formula; case; method; remark; result
amorphous WO3 with 4.1 OH per nm² (a model of tungsten's native oxide), carrying the product of O-H* + MoO2Cl2 → O-MoO2Cl* + HCl; reaction MoO2Cl* + H2 → MoHO2* + HCl, 10 Pa gas pressure, 1.46 nm² cell; transition-state theory on optB88-vdW//r²SCAN+rVV10; "not checked against measurements; a lower path may exist; one patch of a glass that a learned potential made; the precursor's own reaction is doubtful"; "log10(r_net / s⁻¹) per site at 150 °C, competing reactions neglected -13.5; log10(r_net / s⁻¹) per site at 250 °C, competing reactions neglected -10.4; log10(r_net / s⁻¹) per site at 350 °C, competing reactions neglected -8.3; log10(r_net / s⁻¹) per site at 450 °C, competing reactions neglected -6.8"
dehydrated amorphous SiO₂ with 1.4 free OH groups per nm² and strained, exposed Si atoms; "reaction HfCl4 → HfCl3* + Cl* at a full inhibitor layer of aniline (bound by aniline → C6H6N* + H*; 1.4 per nm²), less one molecule per cell,, 10 Pa gas pressure, 1.45 nm² cell"; transition-state theory on ωB97M-V//r²SCAN+rVV10; "not checked against measurements; one patch of a glass that a learned potential made; the slab has a lower form; with estimated vibrations"; "log10(r_net / s⁻¹) per site at 150 °C, competing reactions neglected 4.2; log10(r_net / s⁻¹) per site at 250 °C, competing reactions neglected 4.1; log10(r_net / s⁻¹) per site at 350 °C, competing reactions neglected 4.1"
amorphous Si₃N₄ with surface densities of 4.3 NH₂ and 4.3 NH per nm²; "reaction [C5H9O2]* + HfCp(NMe2)3 → NMe2* + [C5H9O2]Hf(C5H5)(NMe2)2 (HfCp(NMe2)3 = (cyclopentadienyl)tris(dimethylamido)hafnium) at a full inhibitor layer of pivalic acid (bound by tBuCOOH + NH2* → C5H9O2* + NH3; 3.4 per nm²), 10 Pa gas pressure, 1.16 nm² cell"; transition-state theory on optB88-vdW//r²SCAN+rVV10; "not checked against measurements; from a constrained structure, not a true saddle; its edge-sharing tetrahedra may be unusually reactive; one patch of a glass that a learned potential made; other bonds change too; the final products' energy is unknown; the slab has a lower form; with estimated vibrations"; "log10(r_net / s⁻¹) per site at 150 °C, competing reactions neglected -72.7; log10(r_net / s⁻¹) per site at 250 °C, competing reactions neglected -59.6; log10(r_net / s⁻¹) per site at 350 °C, competing reactions neglected -50.7"
clean (0001) surface of ruthenium; "reaction Zr(NMe2)4 → C8H23N4Zr* + H* (by C-H scission; Zr(NMe2)4 = tetrakis(dimethylamido)zirconium), 10 Pa gas pressure, 1.01 nm² cell"; transition-state theory on rev-vdW-DF2//r²SCAN+rVV10; "this method missed its lab check on sticking probabilities; crowded by its periodic images"; "log10(r_net / s⁻¹) per site at 150 °C, competing reactions neglected 4.2; log10(r_net / s⁻¹) per site at 250 °C, competing reactions neglected 4.1; log10(r_net / s⁻¹) per site at 350 °C, competing reactions neglected 4.1; log10(r_net / s⁻¹) per site at 450 °C, competing reactions neglected 4.1"
clean (110) surface of tungsten; "reaction [C4H10O3P]H* + Hf(NMe2)4 → [C4H10O3P]Hf(NMe2)3* + HNMe2 (Hf(NMe2)4 = tetrakis(dimethylamido)hafnium) at a full inhibitor layer of butylphosphonic acid (bound by BuPO3H2 → PC4H10O3* + ½ H2; 5.4 per nm²), 10 Pa gas pressure, 1.48 nm² cell"; transition-state theory on optB88-vdW//r²SCAN+rVV10; "not checked against measurements; from a constrained structure, not a true saddle; the final products' energy is unknown; with estimated vibrations"; "log10(r_net / s⁻¹) per site at 150 °C, competing reactions neglected -56.5; log10(r_net / s⁻¹) per site at 250 °C, competing reactions neglected -47.0; log10(r_net / s⁻¹) per site at 350 °C, competing reactions neglected -40.5"
a-Al₂O₃ with an OH site density of 7.2 sites/nm²; reaction GaCl3 → GaCl2* + Cl*, 10 Pa gas pressure, 1.11 nm² cell; transition-state theory on rev-vdW-DF2//r²SCAN+rVV10; "this method missed its lab check on sticking probabilities; a higher saddle may lie on the way; includes a surface proton's move; one patch of a glass that a learned potential made; other bonds change too; the product can fall back, so it assumes a further step that takes 1 s; the slab has a lower form"; "log10(r_net / s⁻¹) per site at 150 °C, competing reactions neglected -4.4; log10(r_net / s⁻¹) per site at 250 °C, competing reactions neglected -3.6; log10(r_net / s⁻¹) per site at 350 °C, competing reactions neglected -3.2; log10(r_net / s⁻¹) per site at 450 °C, competing reactions neglected -3.8"
pristine (100) surface of TiN; reaction H2 → H* + H* (with one H going to the surface's N), 10 Pa gas pressure, 1.16 nm² cell; transition-state theory on optB88-vdW//r²SCAN+rVV10; "r2SCAN+rVV10 missed its lab check on barriers; the product can fall back, so it assumes a further step that takes 1 s; with estimated vibrations"; "log10(r_net / s⁻¹) per site at 150 °C, competing reactions neglected -19.1; log10(r_net / s⁻¹) per site at 250 °C, competing reactions neglected -17.4; log10(r_net / s⁻¹) per site at 350 °C, competing reactions neglected -16.3; log10(r_net / s⁻¹) per site at 450 °C, competing reactions neglected -15.4"
amorphous HfO2 with 6.7 OH per nm²; "reaction [C2H3O2]* + HfCp2Cl2 → Cl* + [C2H3O2]Hf(C5H5)2Cl* (HfCp2Cl2 = dichlorobis(cyclopentadienyl)hafnium) at a full inhibitor layer of acetic acid (bound by AcOH + OH* → C2H3O2* + H2O; 6.7 per nm²), 1.19 nm² cell, gas at 10 Pa"; transition-state theory on rev-vdW-DF2//r²SCAN+rVV10; "not checked against measurements; a higher saddle may lie on the way; an unconfirmed saddle; in the adsorbed product the ligand only bridges to the surface; one patch of a glass that a learned potential made; the product can fall back, so it assumes a further step that takes 1 s; with estimated vibrations"; "log10(r_net / s⁻¹) per site at 150 °C, competing reactions neglected -20.4; log10(r_net / s⁻¹) per site at 250 °C, competing reactions neglected -19.4; log10(r_net / s⁻¹) per site at 350 °C, competing reactions neglected -18.8"
clean (111) surface of copper; "reaction [C4H10O3P]* + MoO2Cl2 → Cl* + [C4H10O3P]MoO2Cl* at a full inhibitor layer of butylphosphonic acid (bound by BuPO3H2 → PC4H10O3* + ½ H2; 5.4 per nm²), less one molecule per cell,, 10 Pa gas pressure, 1.48 nm² cell"; transition-state theory on r²SCAN+rVV10; "not checked against measurements; from a constrained structure, not a true saddle; the product can fall back, so it assumes a further step that takes 1 s; the reference layer relaxed to a lower form; the top may be a constrained point on the way into the layer; with estimated vibrations"; "log10(r_net / s⁻¹) per site at 250 °C, competing reactions neglected -4.1; log10(r_net / s⁻¹) per site at 400 °C, competing reactions neglected -6.2; log10(r_net / s⁻¹) per site at 550 °C, competing reactions neglected -7.5"